[HSE12s] tetragonal Sr3CaZn2 (P4/mmm), (110) surface, film 8.2 angstroms in thickness (remark: doubtful): density of states within about 0.2 eV of the Fermi level = 0.864 states/eV per atom
[r²SCAN+SOC] rhombohedral Sc2Pd2Sn (R-3m), (0001) surface, film 4.9 angstroms in thickness: density of states within about 0.2 eV of the Fermi level = 0.793 states/eV per atom
[r2SCAN] LuNi, (010) surface slab, ca. 8 Å thick: density of states within about 0.2 eV of the Fermi level = 0.683 states/eV per atom
[LDA] Y2NiAl4Si2 (I4/mmm) (remark: doubtful): density of states within about 0.2 eV of the Fermi level = 0.366 states/eV per atom
[HISS+SOC] SrAu2Al2, (100) surface slab, approximately 9 Å thick, indexed in the unit cell of the ordered structure: density of states within about 0.2 eV of the Fermi level = 0.454 states/eV per atom
[r²SCAN+D3(BJ)-ATM] TiAl (Pmma), (010) surface, 5.8 Å film: density of states within about 0.2 eV of the Fermi level = 1.330 states/eV per atom
[r²SCAN+rVV10] trigonal AgCuAl4 (P3m1) (remark: doubtful): density of states within about 0.2 eV of the Fermi level = 0.330 states/eV per atom
[HSE12s] tetragonal SrScPt2Zn (I-4m2): density of states within about 0.2 eV of the Fermi level = 0.420 states/eV per atom
[HSE12s] CaSc2In3 (P4/mmm), (101) surface, 13.6 Å film: density of states within about 0.2 eV of the Fermi level = 0.523 states/eV per atom
[HSE06] tetragonal La2AsSe (P4/mmm), (110) surface, film 9.1 angstroms in thickness (remark: doubtful): density of states within about 0.2 eV of the Fermi level = 0.266 states/eV per atom
[PBEsol] rhombohedral Ga3AlP2Sb2 (R3m), (11-20) surface, film 6.1 angstroms in thickness: density of states within about 0.2 eV of the Fermi level = 0.111 states/eV per atom
[r2SCAN] Pt3PdNi4 (P4mm), (110) surface, 7.6 Å film: density of states within about 0.2 eV of the Fermi level = 0.959 states/eV per atom, spin polarisation near the Fermi level = -57.63 %, largest spin moment on one atom = 1.138 μB